Computed values

According to r²SCAN, Sr₃SF₃ (space group R3̄) has a static k value of 9.7.
At the r²SCAN+U and HSE06 level, CrTiF₆ (space group P1̄) shows a static k value of 6.0.
At the r²SCAN level, NaBS2O8 (space group P2/c) shows a static k value of 4.7.
At the r²SCAN level, ZnTiSiO₅ (space group Cc) shows a static k value of 14.0.
At the r²SCAN level, ZnAl₂Se₃S (space group P1) shows a static k value of 8.1.
According to r²SCAN, Sr5Ca3Si4 (space group Pm) has a static k value of 24.9.
At the r²SCAN level, Tl₂Zr₃OF₁₂ (space group R3̄m) shows a static k value of 15.5.
According to r²SCAN, BiInTa₂O₈ (space group P1̄) has a static k value of 38.7.